Computed values

[r²SCAN+rVV10] rock salt Zn0.67Mg0.33O with Ti on 2.08% of the cation sites and compensating vacancies on 2.08% of the cation sites, stress-free, one quasi-random Zn30Mg16TiO48 cell (remark: not checked against measurements): lattice constant a = 4.235 Å
[r²SCAN+rVV10//rev-vdW-DF2] CH3CH2CH2N(CH3)CH3 adsorbed on Al-terminated θ-CuAl2(001) (remark: the same calculation in rev-vdW-DF2 missed its lab check): adsorption energy E_ads (negative = bound) = -1.12 eV, ΔEf (vs. CH4(g), NH3(g), H2(g)) = 3.22 eV
[RPBE//rev-vdW-DF2] CH adsorbed on Co/Si-terminated CoSi(100) precovered with 12.8 Si per nm², 1.17 nm² cell (remark: the same calculation in rev-vdW-DF2 missed its lab check on clean surfaces): ΔEf [CH4(g)/H2(g) reference] = 1.83 eV, change in adsorption energy relative to the clean surface (positive = weaker binding) = 0.12 eV
[RPBE on PBEsol geometries] iridium (No. 225), substitutional Sn on the Ir site at the 1/2⟨110⟩ 60° dislocation, b = 1/2⟨110⟩, line direction ⟨110⟩, slip plane (111), defect spacing of 8.1 Å along the line (remark: the same calculation in r2SCAN missed its lab check in other metals): defect–dislocation binding energy, positive for attraction = 1.04 eV
[r²SCAN+rVV10] Ag adatom defect on a suspended 1T-SnS2 monolayer: most stable charge state for EF at midgap = 1 e
[LAK on r²SCAN geometries] amorphous InGaZnO4, O atom (bonded to 1 In, 1 Ga and 1 Zn at 1.89 to 2.12 Å), defect-free, quenched sample 1 (remark: such values missed their lab check; a learned potential made the glass): nuclear quadrupole coupling constant C_Q of ¹⁷O = -2.99 MHz
[HSE06+rVV10 on r²SCAN+rVV10 geometries] one Ti atom on free-standing monolayer h-BN with a four-atom hole (one N and its three neighbours), where it lands, in a periodic sheet of 68 atoms: HOMO energy relative to the vacuum level on the atom's side = -6.39 eV, energy of the lowest unoccupied state referenced to the atom-side vacuum level = -4.64 eV
[r²SCAN with HSE06 band edges] boron carbide (No. 8), O at the C position, site 2a, first coordination shell 4 × B, average site–B distance 1.56 Å: most positive stable charge state = 2 e, q_min (lowest stable charge state) = 0.00 e
[r²SCAN+rVV10] one K atom on free-standing 1L 1H-MoS2 with a 21.8°-misoriented 5-7 tilt boundary with Mo-Mo bonds, at its final position after adsorption: net atomic charge of K from Bader analysis = 0.89 e, local magnetic moment on the K atom from Hirshfeld partitioning = 0.00 Bohr magnetons, total spin magnetic moment = 1 Bohr magnetons, shortest K–S interatomic distance = 3.13 Å, shortest K–Mo interatomic distance = 3.78 Å
[r²SCAN on r²SCAN+rVV10 geometries] Ru(0001), with a full layer of H in fcc hollows, surface Ru atom (bonded to H and 9 Ru, and to N of the adsorbate; level with the adsorbate-free surface's top heavy atom) beside reacted Co(CO)3(NO) (turned into C3HCoNO4 (with H from the slab, on H and Ru)), coverage 0.99 per nm² (remark: other products may be lower): ground-state partial charge on Ru from Bader analysis = 0.28 e, final-state partial charge on Ru from Bader analysis, including the charge of the core hole = -0.04 e
[optB88-vdW//rev-vdW-DF2] HCN on the N/Ti-terminated (100) surface of TiN (remark: the same calculation in rev-vdW-DF2 missed its lab check): adsorption energy E_ads (negative = bound) = -0.73 eV, ΔEf (vs. CH4(g), NH3(g), H2(g)) = 2.37 eV
[PBE0-D3(BJ)] gas-phase reaction Mn(iPr-fmd)2 → Mn(iPr-fmd) + iPr-fmd, iPr-fmd: N,N'-diisopropylformamidinato: Mn-N bond distance to the departing ligand in the reactant complex = 2.112 Å, total Wiberg-Mayer bond order to the leaving ligand = 0.62, Bader fragment charge of the leaving ligand before dissociation = -0.71 e, De to unrelaxed fragments = 403 kJ/mol